We ran DFT (PBEsol) on CaMg₂PBi in P3m1, trigonal and found that its directional harmonic mean hole mass ⟨1/m_h*⟩⁻¹ is 0.204 m0, its shear modulus (VRH average) is 30.27 GPa, its E_Hill is 74.83 GPa, its elastic stiffness constant C11 is 87.37 GPa and its elastic stiffness constant C12 is 34.75 GPa.
We ran DFT (PBEsol) on Cs₃Bi in Fm3̄m, cubic (at 2 GPa) and found that its directional harmonic mean hole mass ⟨1/m_h*⟩⁻¹ is 0.507 m0.
When BaSrHfPbO₆ in F4̄3m, cubic (lattice fixed to that of BaSrHfTiO₆) is calculated with r2SCAN meta-GGA (remark: doubtful), the directional harmonic mean hole mass ⟨1/m_h*⟩⁻¹ is 0.618 m0.
When In2Ga2P3As in Pmm2 (-2% uniaxial strain along [100]) is calculated with DFT (PBEsol), the directional harmonic mean hole mass ⟨1/m_h*⟩⁻¹ is 0.116 m0, the strain energy E_s is 3.176 meV per atom and the σ (uniaxial, tension positive) is -2.154 GPa.
When HfPt₂S₆ in C2/m, monoclinic is calculated with r2SCAN+D3(BJ)-ATM, the directional harmonic mean hole mass ⟨1/m_h*⟩⁻¹ is 1.126 m0.
When GaAlP2 in Cm (+2.4% uniaxial strain along [010]) is calculated with mBJ, the directional harmonic mean hole mass ⟨1/m_h*⟩⁻¹ is 0.434 m0.
When LaY₂LuO₆ in Cm, monoclinic ((100) in-plane biaxial strain of +1.5%) is calculated with DFT (PBE) (remark: doubtful), the directional harmonic mean hole mass ⟨1/m_h*⟩⁻¹ is 2.886 m0.
When Ca4P2O in I4/mmm (+2.25% biaxial strain in the (110) plane) is calculated with DFT-LDA, the directional harmonic mean hole mass ⟨1/m_h*⟩⁻¹ is 0.400 m0, the strain energy E_s is 8.750 meV per atom and the average in-plane normal stress (+ tensile, − compressive) is 3.032 GPa.
We ran DFT (PBE) on CsCdF₂I in Pmmm, orthorhombic ((001) in-plane biaxial strain of +1%) and found that its directional harmonic mean hole mass ⟨1/m_h*⟩⁻¹ is 0.753 m0, its strain energy E_s is 0.843 meV per atom and its average in-plane normal stress (+ tensile, − compressive) is 0.593 GPa.
We ran r2SCAN meta-GGA on Cd₃HgZn₂S₆ in Cm, monoclinic and found that its directional harmonic mean hole mass ⟨1/m_h*⟩⁻¹ is 0.400 m0.
When ferroelectric LiTaO₃ in R3c, rhombohedral (+1% strain applied along the [112̄0] axis) is calculated with DFT (PBE) (remark: doubtful), the directional harmonic mean hole mass ⟨1/m_h*⟩⁻¹ is 2.251 m0.
When a two-dimensional structure of Zr₂S₂SeTe is calculated with DFT (PBE) (remark: doubtful: the gap is so narrow that the bands may be inverted), the directional harmonic mean hole mass ⟨1/m_h*⟩⁻¹ is 0.252 m0.
We ran r2SCAN meta-GGA on In4AlP5 in R3m and found that its directional harmonic mean hole mass ⟨1/m_h*⟩⁻¹ is 0.208 m0.
When Zn₂ScAl₃O₈ in Cm, monoclinic is calculated with DFT (PBE) (remark: doubtful), the directional harmonic mean hole mass ⟨1/m_h*⟩⁻¹ is 2.120 m0.
We ran rVV10 on KO₃Br in R3m, rhombohedral (+1.5% [0001]/[112̄0] shear strain) and found that its directional harmonic mean hole mass ⟨1/m_h*⟩⁻¹ is 1.388 m0.
We ran DFT (PBE) on Pb₂TiSnO₆ in P4/mmm, tetragonal and found that its directional harmonic mean hole mass ⟨1/m_h*⟩⁻¹ is 0.453 m0.
We ran r2SCAN+rVV10 on B₆P₅N in Cm, monoclinic (+4.5% [100]/[010] shear strain) and found that its directional harmonic mean hole mass ⟨1/m_h*⟩⁻¹ is 0.302 m0.
When WMoSSe₃ in P3m1, trigonal is calculated with GFN1-xTB (tight binding), the directional harmonic mean hole mass ⟨1/m_h*⟩⁻¹ is 0.704 m0.
We ran DFT (PBE) on ZnSnO₃ in C2/m, monoclinic (remark: doubtful) and found that its directional harmonic mean hole mass ⟨1/m_h*⟩⁻¹ is 2.886 m0.
We ran DFT (PBEsol) on SrAl2TiO6 in P4/mmm and found that its directional harmonic mean hole mass ⟨1/m_h*⟩⁻¹ is 0.627 m0.
When ZrGeO₄ in P4̄m2, tetragonal is calculated with LAK (remark: doubtful), the directional harmonic mean hole mass ⟨1/m_h*⟩⁻¹ is 1.603 m0.
We ran DFT (PBE) on KSrBr₃ in P4/mbm, tetragonal (remark: doubtful) and found that its directional harmonic mean hole mass ⟨1/m_h*⟩⁻¹ is 1.446 m0.
When CdZnSSe in P3m1, trigonal is calculated with DFT (PBE), the directional harmonic mean hole mass ⟨1/m_h*⟩⁻¹ is 0.306 m0.
When ordered AlAs₀.₅Sb₀.₅ in P3m1, trigonal is calculated with DFT (PBEsol), the directional harmonic mean hole mass ⟨1/m_h*⟩⁻¹ is 0.248 m0, the shear modulus (VRH average) is 32.13 GPa, the E_Hill is 81.97 GPa, the elastic stiffness constant C11 is 107.4 GPa and the elastic stiffness constant C12 is 41.16 GPa.